AlCu3 in I4/mmm, no. 139 was studied in r²SCAN, where its ⟨q_Bader⟩(Cu) equals -0.55 e and its ⟨q_Bader⟩(Al) equals 1.64 e.
V3IrPt2 in Imma was studied in r²SCAN, where its plasma frequency equals 3.95 eV, its root mean square (RMS) electron velocity on the Fermi surface equals 3.74 ×10⁵ m/s, its ρλ equals 12.8 ×10⁻¹⁶ Ω m², its smallest principal plasma frequency equals 3.12 eV, its maximum plasma energy ħω_p equals 4.49 eV and its ρλ product along the best axis equals 9.61 ×10⁻¹⁶ Ω m².